DFT results

MnCoIrGe [R-3m] was studied in r²SCAN, where its calculated density equals 12.18 g/cm³, its ΔE vs. competing phases equals 30 meV/atom, its energy of cohesion equals 5.06 eV/atom and its density of states at the Fermi level equals 0.36 per eV per atom.

Within r²SCAN+rVV10, CrVO3 [P1] is found to have a highest magnetic moment on any atom of 2.32 Bohr magnetons, a net magnetization of 0.24 T and an E(lowest non-FM order) − E(FM) of -53.2 meV per magnetic atom.

ZnVCl4 [Pmc2_1] was studied in r²SCAN linear response, where its spin-wave bandwidth (linear response) equals 108 meV, its Weiss temperature from linear-response exchange parameters equals -431 K and its magnon velocity v_m calculated by the linear-response method equals 42.4 km s⁻¹.

Cs3Fe2O5 [C2] was studied in r²SCAN+U, where its volume equals 20.4 A^3/atom.

Cs2RbVCl6 [Fm-3m] was studied in r²SCAN+U, where its highest magnetic moment on any atom equals 1.75 Bohr magnetons, its net magnetization equals 0.07 T and its E(lowest non-FM order) − E(FM) equals 0.0 meV per magnetic atom.

CrB3O6 [P6_3/mmc] was studied in r²SCAN, where its volume equals 12.2 A^3/atom.

Within r²SCAN+U, Ba2CeZrO6 [C2/m] is found to have a calculated direct gap E_g^dir of 2.76 eV.

LiFe4ScO8 [R3m] was studied in r²SCAN, where its volume equals 10.8 A^3/atom.